Computed values

Formula; Space group; Case; Method; Remark; Result
perovskite (CaTiO₃)_8 containing 3 substitutional Zr at Ti positions; -; one quasirandom arrangement, vanishing stress tensor, sp. gr. P1, pseudocubic directions labeled so that a ≤ b ≤ c; DFT (PBEsol); "not checked against measurements; includes local shifts around the defects"; "average polar displacement of Ti along a 0.065 Å; mean polar off-centring of titanium along the b axis 0.021 Å; average Ti polar off-centering along c 0.042 Å"
β-Si3N4; P63/m; interstitial Fe, net spin 2 μB at charge 0 and 3 μB at charge -1, in a metastable form at charge -1; HISS; "the carrier changes its orbital on the way; such barriers missed their lab check, and real ones can be far lower"; Marcus barrier height for electron trapping at the defect with charge 0 0.10 eV
amorphous In-Ga-Zn-O (In:Ga:Zn = 4:2:3); -; "In atom (bonded to 5 O; 3.70 Å from the defect) at interstitial H (charge -1; as a hydroxyl; nearest metals Ga at 2.3 Å, Zn at 2.5 Å, Zn at 2.5 Å, Zn at 2.5 Å and Ga at 2.6 Å)"; DFT (r2SCAN); "not checked against measurements; a learned potential made the glass; it may ionize in a larger cell; metals trap two of the electrons, and in HSE06 such forms are almost never as stable as charge +1; without the cell's charged background, about 0.2 eV higher per unit of positive charge; with the core hole its sign may differ"; "initial-state chemical shift of the In 1s binding energy from its mean in the defect-free film -0.14 eV; In 1s binding energy shift without final-state effects, relative to the same atom in the absence of the defect 0.11 eV"
Sc₂O₃ in the amorphous state; -; reaction Sc-O + H2O → Sc-OH + H-O of one molecule with one Sc-O bond, at one 2.11 Å bond picked for a low transition state and for a low product, with the attacked Sc bonded to 6 O, and the leaving O to 4 Sc at angles of 101°, 104° and 113° to the bond; r2SCAN on r2SCAN+rVV10 geometries; "barely checked against measurements; a learned potential made the glass; probably about 0.2 eV too low, to judge by coupled cluster on molecules; the search is unsure in glasses with a metal; the attacked bond doesn't fully break"; "reaction barrier measured from the free molecule and the empty glass 0.11 eV; transition-state energy above the molecule's lowest state beside the bond 0.59 eV"
P_Nb defect 1.2 Å beneath the Si-terminated (10-12) surface of NbSi₂; -; P displaced from the lattice site after relaxation; BEEF-vdW on rescaled rev-vdW-DF2 geometries; "the same calculation in rev-vdW-DF2 missed its lab check on pure metals; reference state: metastable, as a structure with a displaced host atom lies lower"; energy of segregation from the corresponding site 4.1 Å deep to this site (negative if favorable) -2.02 eV
dissociation of adsorbed Mo(NH₂)I₃ into adsorbed Mo(NH₂)I₂ and I on Mo/N-terminated β-Mo₂N(001); -; -; rev-vdW-DF2; "this method puts whole depositions too far uphill; the program warned about an electronic state; close to its periodic image, so may depend on the cell's size"; surface reaction energy ΔE, each adsorbate in its own cell -0.46 eV
Ru(0001) with its terrace covered by 4.0 Cl per nm²; -; etch step *RuO2 + *Cl → RuO2Cl(g) (the Ru is an adatom, and takes Cl from the terrace), simulation cell with a 1.01 nm² cross-section parallel to the surface; r2SCAN+rVV10; -; Bader charge on the reacting Cl atom in the transition state -0.51 e
α-PbO2-type TiO2 with 1 Be for Ti and 1 W for Ti in 8 formula units; -; lowest arrangement found, stress-free; DFT (LDA); "the same calculation in r2SCAN+rVV10 missed its lab check; the rutile cell is partly reconstructed; the α-PbO2-type cell is partly reconstructed; these methods wrongly put other TiO2 phases below rutile; the α-PbO2-type cell's phonons weren't tested"; E_rel (rutile reference) -33.6 meV per formula unit
the reaction CH2OH* → CHOH* + H* on Si-terminated tetragonal MoSi2(112); -; -; harmonic transition-state theory on RPBE//rev-vdW-DF2; "the surface itself rearranges; the barrier may be too low, as DFT didn't follow the whole path"; log10 of the backward rate constant in site⁻¹ s⁻¹ at 300 °C and unit coverages 2.4
V_O–H complex near the a-SiO₂/a-InGaZnO₄ interface; -; 1.6 Å deep in a-SiO₂, measured from interface 1; hybrid DFT (HSE06); "one site in one model; one charge is only metastable; the passivant doesn't stay bonded at the defect; an unsure charge correction; this method missed its lab check"; +3/+1 trap level above the valence band edge of amorphous InGaZnO₄ 2.73 eV
reaction NH₂* + O* → NH* + OH* on Si-terminated C54-TiSi₂(111); -; -; rev-vdW-DF2; not checked against measurements; surface reaction energy ΔE, each adsorbate in its own cell 0.54 eV
SiH₃(NiPr₂) adsorbed on the clean Ni(111) surface; -; adsorbed as the whole molecule, 1.20 per square nanometre; r2SCAN+rVV10; at best metastable, as a reacted form is lower in r2SCAN+rVV10; "net charge of the adsorbed species by Bader partitioning 0.02 e; change in surface work function due to the adsorbate -0.73 eV; absolute value of the Hirshfeld magnetic moment on the adsorbate 0.04 μB"
osmium; P6₃/mmc, #194; freestanding (0001) thin film (t = 4.1 nm), 19 monolayers; RPBE on rescaled r2SCAN geometries; not checked against measurements; "E − E_bulk per atom at 0 K 0.120 eV atom⁻¹; (E − E_bulk)/A at 0 K (A the nominal surface area) 2.77 J/m²"
baddeleyite-type hafnium(IV) oxide; -; technetium incorporated on the hafnium sublattice, spin-polarized, total moment 2 μB at charge state -1 and 1 μB at charge state -2; HISS + one-dimensional multiphonon theory with HSE06 coupling; such values missed their lab check badly, and real capture can be far faster; direct multiphonon-emission cross section for conduction-band electron capture at 300 K, q = -1 1.8e-17 cm²
2H-molybdenum(IV) selenide; P6₃/mmc, #194; antimony incorporated on the selenium sublattice; DD-RSH-CAM; "a further charge may be stable; this method missed its lab check"; "most positive stable charge 0.00 e; lowest charge state that is stable -1 e"
Ga on W's site in free-standing monolayer 2H-WSe2; -; -; hybrid DFT (HSE06); not checked against measurements; formation energy when neutral (from solid Ga and bcc W) 3.89 eV